Formula  Symmetry  System  Method  Result  experiment
KLi2BO3  Pnma  -  r2SCAN  K0 52 GPa  -
zinc-blende AlAs  F-43m  (110) surface, sites: 1  the study of adsorption in the RPA (on RPBE's orbitals and r2SCAN's structures)  E_ads(O) from the RPA 0.04 eV; E_ads(S) from the RPA -0.22 eV; adsorption energy difference (O minus S) in the random phase approximation 0.26 eV  -
In4 La3 Mg4  Immm  -  r2SCAN  elastic shear modulus 37 GPa; tensile modulus 90 GPa  -
As1 Sb3 Te6  Cm  -  r2SCAN+D4  enthalpy of formation -0.1 eV/atom  -
Cd2 Ge1 O4  Pnma  -  r2SCAN+rVV10  mass density 5.44 g/cm^3; decomposition energy ΔEd (compound minus competing phases) 91 meV atom⁻¹; cohesion energy 4.11 eV/atom  density = 6.4 g/cm³ (olivine, direct density measurement)
In1 S3 Sc1  Cmc21  neutral Va_In, indium-rich environment  r2SCAN+rVV10  defect formation energy 4.6 eV  -
Ca3 Ge3 Pt2  Cmcm  -  r2SCAN  average volume per atom 21 A^3/atom  -
As3 Cd2 Sb1 Sn2  C2  Fe_Sn  r2SCAN+rVV10, against HSE06's band edges  acceptor level above the VBM 0.01 eV; energy separation between the deepest defect level and the nearest band edge 0.01 eV  -